Calculated properties

Task: estimate the SevenNet-l3i5 (machine-learned potential) result for ordered Ga0.8Al0.2P0.4As0.6 (R3m, no. 160).
Answer: V/N 22.4 Å^3/atom